First-principles data

## baddeleyite (zirconium oxide), Cu at the Zr position (Cu_Zr), μ_tot(q = 0) = 1 μB, μ_tot(q = -1) = 0 μB
HISS results
remark: the spin is unsure; this method missed its lab check
(0/−) acceptor level above the valence band: 1.64 eV
(0/−) acceptor level below the conduction band: 4.50 eV